intermetallic Sc4Rh2CoNi in C2/m
functional: r2SCAN
mean atomic volume: 16 Å3/atom

BaTa6O16 (barium tantalum oxide) in Amm2, Ru incorporated on the Ta sublattice (site 4 of 4), 8.33% Ru substitution
functional: HSE06
theoretical largest energy gap near the Fermi level: 2.215 eV
theoretical E_gap (HOMO-LUMO): 2.215 eV
total spin moment per cell: 3 Bohr magnetons
maximum local spin moment: 1.703 Bohr magnetons

β-silicon nitride, Nb incorporated on the Si sublattice, on 1 of 18 sublattice sites
functional: r2SCAN
a: 7.628 angstrom
c lattice constant: 2.944 angstrom
mean distance between the dopant and its 4 nearest neighbours: 1.974 angstrom
volume change per atom: 2.478 %

intermetallic ScPtPdIn in F-43m, (110) facet, film thickness 6.9 Å
functional: PBEsol
surface energy σ: 1.3 J/m2

Co in P6/mmm, (0001) surface, 10.4 Å film
functional: TASK
magnetization M: 1.8 μB per atom

SrSnS2 in Cm, (010) surface, 11.7 Å film
functional: HSE06
average nearest-neighbor distance: 2.689 angstrom
film thickness (nucleus to nucleus): 8.979 angstrom
shortest interatomic distance: 2.576 angstrom

intermetallic CoAl2 in P4/mmm, Sn incorporated on the Al sublattice, on 1 of 16 sublattice sites
functional: LDA
average DOS within approximately ±0.4 eV of the Fermi level: 0.481 states/eV per atom

V3C (vanadium carbide) in Pmmn, (100) facet, film thickness 4.1 Å
functional: r2SCAN+D3(BJ)
work function: 4.5 eV

niobium monosulfide (NbS) in P3m1, Ba incorporated on the Nb sublattice, on 1 of 18 sublattice sites
functional: HSE06
average DOS within approximately ±0.4 eV of the Fermi level: 0.511 states/eV per atom

Ba2Au2Al6Si3 in I4mm, neutral Si vacancy (site 2 of 3), 26-atom cell
functional: vdW-DF2
average DOS within approximately ±0.4 eV of the Fermi level: 0.295 states/eV per atom

intermetallic MnWIr6 in P-6m2
functional: r2SCAN
remark: not the ground state
average DOS within approximately ±0.4 eV of the Fermi level: 0.689 states/eV per atom
spin polarisation in the vicinity of the Fermi level: 39.76 %
Voigt–Reuss–Hill shear modulus: 177.0 GPa
Young's modulus (Voigt–Reuss–Hill average): 451.1 GPa
maximum local spin moment: 3.549 Bohr magnetons
excess enthalpy over a mechanical mixture of P63/mmc WIr3 and P63/mmc MnIr3: -25.66 meV atom⁻¹

Pb3SnSe3Te in P4mm, (110) surface, 12.6 Å film
functional: HSE06
theoretical lowest direct bandgap: 0.803 eV

Sr4Sb3 (strontium antimonide) in I-43d, neutral Sb vacancy, supercell of 28 atoms, under strontium-rich conditions
functional: HSE06
remark: doubtful: it includes the strain energy of another functional's geometry
E_form: -2.6 eV

intermetallic Y6PtIn2 in P-62m, neutral native Pt interstitial, 27-atom supercell, referenced to the pure elements
functional: HSE06
remark: doubtful: it includes the strain energy of another functional's geometry
E_form: -1.8 eV

Li6AsSb in P-6m2, (11-20) facet, film thickness 11.2 Å
functional: HSE06
theoretical band gap Eg: 1.3 eV

intermetallic Zr2Nb3Fe in R-3m
functional: MACE-MPA-0 (machine-learned potential)
remark: doubtful: it relaxed to a cell whose proportions differ from the given one's by over 8%
stiffness matrix element C44: 48.41 GPa
Poisson's ratio (Voigt–Reuss–Hill average): 0.350
vL (polycrystal): 5.102 km s⁻¹
isotropic aggregate VS: 2.451 km s⁻¹
Debye characteristic temperature from elastic data: 308.6 K

CaMg2Al2N4 (calcium magnesium aluminum nitride) in Cm, neutral Ca on the Mg site (4-fold site), 27-atom simulation cell
functional: r2SCAN
average displacement of first-nearest-neighbor atoms away from the defect site: 0.122 angstrom
largest displacement of a host atom: 0.179 angstrom

PtPdGe4 (platinum palladium germanide) in R-3m, Ag incorporated on the Pt sublattice, on 1 of 4 sublattice sites
functional: PBEsol
average DOS within approximately ±0.4 eV of the Fermi level: 0.441 states/eV per atom

Ta3In, (110) film, about 7 Å thick, with Cd for the outermost In
functional: PBEsol
average nearest-neighbor distance: 2.782 angstrom
out-of-plane distance between the outermost atoms: 5.236 angstrom
distance from a substituent to the closest unsubstituted atom of the slab: 3.012 angstrom

Lu2Ge2O7 in C2/m
functional: r2SCAN
average distance d_avg from Lu to the 6 nearest atoms: 2.233 angstrom

β-Y2Si2O7 in C2/m, Zn substituting for Si, 1 in 6
functional: PBEsol
total spin moment per cell: 2 Bohr magnetons
maximum local spin moment: 0.364 Bohr magnetons

Pd8SbP2 in C2/m, Ag incorporated on the Pd sublattice (site 3 of 3), 12.5% Ag substitution
functional: SCAN
average DOS within approximately ±0.4 eV of the Fermi level: 0.361 states/eV per atom

intermetallic Y6Rh5Pd in Cmmm
functional: PET-OMat-S (machine-learned potential)
remark: without LO-TO splitting
highest-frequency Γ mode without LO–TO splitting: 212 cm⁻¹

SnSi4Ge4C in P1
functional: GFN1-xTB (tight binding)
mean atomic volume: 21 Å3/atom